{"formula": "non-crystalline HfO2 with 6.7 surface OH groups per square nanometer", "case": "reaction O-H* + Hf(MeCp)2Me(OMe) → O-Hf(MeCp)2(OMe)* + CH4 (Hf(MeCp)2Me(OMe) = methoxo(methyl)bis(methylcyclopentadienyl)hafnium) at a full inhibitor layer of bis(dimethylamino)dimethylsilane (bound by SiMe2(NMe2)2 + H* → SiC4H12N* + C2H7N; 1.7 per nm²), 1.19 nm² cell, gas at 10 Pa", "xc": "transition-state theory on optB88-vdW//r2SCAN+rVV10", "remark": "not checked against measurements; a surface atom is drawn up, over an unknown barrier; an unconfirmed saddle; one patch of a glass that a learned potential made; the separated products may be too high; with estimated vibrations", "log10 of the net rate per site in s⁻¹, ignoring competing reactions (150 °C)": -17.9, "log10 of the net rate per site in s⁻¹, ignoring competing reactions (250 °C)": -15.4, "log10 of the net rate per site in s⁻¹, ignoring competing reactions (350 °C)": -13.7}
{"formula": "amorphous SiO2 with 4.1 OH per nm²", "case": "reaction C4H12NSi* + H2O → C4H13NOSi + H* at a full inhibitor layer of bis(dimethylamino)dimethylsilane (bound by SiMe2(NMe2)2 + H* → SiC4H12N* + C2H7N; 2.1 per nm²), 1.45 nm² cell, gas at 10 Pa", "xc": "transition-state theory on r2SCAN+rVV10", "remark": "this method missed its lab check on layers' densities and losses; one patch of a glass that a learned potential made; the loss may only thin the layer; the slab has a lower form", "log10 of the net rate per site in s⁻¹, ignoring competing reactions (150 °C)": -11.4, "log10 of the net rate per site in s⁻¹, ignoring competing reactions (250 °C)": -9.2, "log10 of the net rate per site in s⁻¹, ignoring competing reactions (350 °C)": -7.8, "log10 of the net rate per site in s⁻¹, ignoring competing reactions (450 °C)": -6.7}
{"formula": "bare W(110)", "case": "reaction HfI4 → HfI3* + I* at a full inhibitor layer of pyridine (bound by pyridine → C5H4N* + ½ H2; 4.7 per nm²), 1.48 nm² cell, gas at 10 Pa", "xc": "transition-state theory on r2SCAN+rVV10", "remark": "not checked against measurements; from a constrained structure, not a true saddle; the inhibitors move aside, over an unknown barrier; the product can fall back, so it assumes a further step that takes 1 s; with estimated vibrations", "log10 of the net rate per site in s⁻¹, ignoring competing reactions (150 °C)": -15.8, "log10 of the net rate per site in s⁻¹, ignoring competing reactions (250 °C)": -15.5, "log10 of the net rate per site in s⁻¹, ignoring competing reactions (350 °C)": -15.3}
{"formula": "pristine TiN(100)", "case": "reaction [C6H6N]* + Hf(NMe2)4 → NMe2* + [C6H6N]Hf(NMe2)3 (Hf(NMe2)4 = tetrakis(dimethylamido)hafnium) at a full inhibitor layer of aniline (bound by aniline → C6H6N* + ½ H2; 4.5 per nm²), 1.78 nm² cell, gas at 10 Pa", "xc": "transition-state theory on r2SCAN+rVV10", "remark": "not checked against measurements; from a constrained structure, not a true saddle; its electronic state is in doubt; the final products' energy is unknown; with estimated vibrations", "log10 of the net rate per site in s⁻¹, ignoring competing reactions (150 °C)": -47.4, "log10 of the net rate per site in s⁻¹, ignoring competing reactions (250 °C)": -39.8, "log10 of the net rate per site in s⁻¹, ignoring competing reactions (350 °C)": -34.6}
{"formula": "clean Mo(110)", "case": "reaction MoO2Cl2 → MoO2Cl* + Cl* at a full inhibitor layer of benzotriazole (bound by benzotriazole → C6H5N3*; 2.0 per nm²), less one molecule per cell,, 1.54 nm² cell, gas at 10 Pa", "xc": "transition-state theory on optB88-vdW//r2SCAN+rVV10", "remark": "not checked against measurements; an upper limit; with estimated vibrations", "log10 of the net rate per site in s⁻¹, ignoring competing reactions (250 °C)": 4.2, "log10 of the net rate per site in s⁻¹, ignoring competing reactions (400 °C)": 4.2, "log10 of the net rate per site in s⁻¹, ignoring competing reactions (550 °C)": 4.1}
{"formula": "OH-covered wurtzite CoO(0001) (5.7 bridging OH/nm²) as a model for the native oxide on Co", "case": "reaction O-H* + Hf(NMe2)4 → O-Hf(NMe2)3* + HNMe2 (Hf(NMe2)4 = tetrakis(dimethylamido)hafnium) at a full inhibitor layer of aniline (bound by aniline + OH* → C6H6N* + H2O; 3.6 per nm²), less one molecule per cell,, 1.40 nm² cell, gas at 10 Pa", "xc": "transition-state theory on r2SCAN+rVV10", "remark": "not checked against measurements; other bonds change too; the reference layer relaxed to a lower form; with estimated vibrations", "log10 of the net rate per site in s⁻¹, ignoring competing reactions (150 °C)": -6.8, "log10 of the net rate per site in s⁻¹, ignoring competing reactions (250 °C)": -6.5, "log10 of the net rate per site in s⁻¹, ignoring competing reactions (350 °C)": -6.3}
{"formula": "non-crystalline Al2O3 with 7.2 surface OH groups per square nanometer", "case": "reaction O-H* + WCl5 → O-WCl4* + HCl at a full inhibitor layer of acetic acid (bound by AcOH + OH* → C2H3O2* + H2O; 5.4 per nm²), less one molecule per cell,, 1.11 nm² cell, gas at 10 Pa", "xc": "transition-state theory on HSE06-D3(BJ)//r2SCAN+rVV10", "remark": "not checked against measurements; from a constrained structure, not a true saddle; one patch of a glass that a learned potential made; the reference layer relaxed to a lower form; the slab has a lower form; with estimated vibrations", "log10 of the net rate per site in s⁻¹, ignoring competing reactions (250 °C)": -16.1, "log10 of the net rate per site in s⁻¹, ignoring competing reactions (400 °C)": -11.7, "log10 of the net rate per site in s⁻¹, ignoring competing reactions (550 °C)": -9.6}
{"formula": "clean Ru(0001)", "case": "reaction Ta(NMe2)5 → C10H29N5Ta* + H* (by C-H scission; Ta(NMe2)5 = pentakis(dimethylamido)tantalum) at a full inhibitor layer of acetylacetone (enol) (bound by Hacac → C5H7O2* + ½ H2; 2.5 per nm²), less one molecule per cell,, 1.57 nm² cell, gas at 10 Pa", "xc": "transition-state theory on optB88-vdW//r2SCAN+rVV10", "remark": "not checked against measurements; a product has no bond to the surface, and might desorb; assumes that the H is carried off; with estimated vibrations", "log10 of the net rate per site in s⁻¹, ignoring competing reactions (150 °C)": -1.1, "log10 of the net rate per site in s⁻¹, ignoring competing reactions (250 °C)": -2.1, "log10 of the net rate per site in s⁻¹, ignoring competing reactions (350 °C)": -2.7}
{"formula": "amorphous Si3N4 with 4.3 NH2 and 4.3 NH per nm²", "case": "reaction N-H* + Hf(OtBu)4 → N-Hf(OtBu)3* + tBuOH (Hf(OtBu)4 = tetrakis(tert-butoxo)hafnium) at a full inhibitor layer of acetylacetone (enol) (bound by Hacac + NH2* → C5H7O2* + NH3; 3.4 per nm²), 1.16 nm² cell, gas at 10 Pa", "xc": "transition-state theory on HSE06-D3(BJ)//r2SCAN+rVV10", "remark": "not checked against measurements; crowded by its periodic images; from a constrained structure, not a true saddle; its edge-sharing tetrahedra may be unusually reactive; one patch of a glass that a learned potential made; other bonds change too; the final products' energy is unknown; the slab has a lower form; with estimated vibrations", "log10 of the net rate per site in s⁻¹, ignoring competing reactions (150 °C)": -96.7, "log10 of the net rate per site in s⁻¹, ignoring competing reactions (250 °C)": -79.6, "log10 of the net rate per site in s⁻¹, ignoring competing reactions (350 °C)": -67.9}
{"formula": "bare Cu(111)", "case": "reaction Ru(tmm)(CO)3 → Ru(tmm)(CO)2* + CO* (Ru(tmm)(CO)3 = tricarbonyl(trimethylenemethane)ruthenium) at a full inhibitor layer of hexanethiol (bound by HexSH → C6H13S* + ½ H2; 6.1 per nm²), less one molecule per cell,, 1.48 nm² cell, gas at 10 Pa", "xc": "transition-state theory on optB88-vdW//r2SCAN+rVV10", "remark": "not checked against measurements; an unconfirmed saddle; the inhibitors move aside, over an unknown barrier; the product can fall back, so it assumes a further step that takes 1 s; with estimated vibrations", "log10 of the net rate per site in s⁻¹, ignoring competing reactions (150 °C)": -42.2, "log10 of the net rate per site in s⁻¹, ignoring competing reactions (250 °C)": -36.6, "log10 of the net rate per site in s⁻¹, ignoring competing reactions (350 °C)": -32.8}
{"formula": "non-crystalline Ta2O5 with 4.7 surface OH groups per square nanometer", "case": "reaction [C6H6N]* + MoO2Cl2 → Cl* + [C6H6N]MoO2Cl at a full inhibitor layer of aniline (bound by aniline + OH* → C6H6N* + H2O; 3.9 per nm²), less one molecule per cell,, 1.27 nm² cell, gas at 10 Pa", "xc": "transition-state theory on HSE06-D3(BJ)//r2SCAN+rVV10", "remark": "not checked against measurements; in the adsorbed product the ligand only bridges to the surface; one patch of a glass that a learned potential made; the slab has a lower form; with estimated vibrations", "log10 of the net rate per site in s⁻¹, ignoring competing reactions (250 °C)": -0.8, "log10 of the net rate per site in s⁻¹, ignoring competing reactions (400 °C)": -0.9, "log10 of the net rate per site in s⁻¹, ignoring competing reactions (550 °C)": -0.9}
{"formula": "OH-covered Cu2O(100) (5.6 bridging OH per nm²), a model for native Cu oxide", "case": "reaction [C4H9S]* + MoCl5 → Cl* + [C4H9S]MoCl4 at a full inhibitor layer of butanethiol (bound by BuSH + OH* → C4H9S* + H2O; 5.6 per nm²), less one molecule per cell,, 1.43 nm² cell, gas at 10 Pa", "xc": "transition-state theory on optB88-vdW//r2SCAN+rVV10", "remark": "not checked against measurements; from a constrained structure, not a true saddle; the products lie above the transition state; with estimated vibrations", "log10 of the net rate per site in s⁻¹, ignoring competing reactions (250 °C)": -3.1, "log10 of the net rate per site in s⁻¹, ignoring competing reactions (400 °C)": -2.6, "log10 of the net rate per site in s⁻¹, ignoring competing reactions (550 °C)": -2.3}
{"formula": "hydroxylated monoclinic ZrO2(-111), with 4.5 bridging OH per nm²", "case": "reaction [C4H10O3P]H* + Ru(EtCp)2 → [C4H10O3P]Ru(EtCp)* + EtCpH (Ru(EtCp)2 = bis(ethylcyclopentadienyl)ruthenium) at a full inhibitor layer of butylphosphonic acid (bound by BuPO3H2 + OH* → PC4H10O3* + H2O; 4.5 per nm²), 1.33 nm² cell, gas at 10 Pa", "xc": "transition-state theory on rev-vdW-DF2//r2SCAN+rVV10", "remark": "not checked against measurements; the reference layer relaxed to a lower form; with estimated vibrations", "log10 of the net rate per site in s⁻¹, ignoring competing reactions (150 °C)": -31.2, "log10 of the net rate per site in s⁻¹, ignoring competing reactions (250 °C)": -25.6, "log10 of the net rate per site in s⁻¹, ignoring competing reactions (350 °C)": -21.8}
{"formula": "bare NiAl(110)", "case": "reaction HfCl4 → HfCl3* + Cl* at a full inhibitor layer of aniline (bound by aniline → C6H6N* + ½ H2; 4.3 per nm²), less one molecule per cell,, 0.92 nm² cell, gas at 10 Pa", "xc": "transition-state theory on r2SCAN+rVV10", "remark": "not checked against measurements; from a constrained structure, not a true saddle; the product can fall back, so it assumes a further step that takes 1 s; the top may be a constrained point on the way into the layer; with estimated vibrations", "log10 of the net rate per site in s⁻¹, ignoring competing reactions (150 °C)": -5.7, "log10 of the net rate per site in s⁻¹, ignoring competing reactions (250 °C)": -7.0, "log10 of the net rate per site in s⁻¹, ignoring competing reactions (350 °C)": -7.9}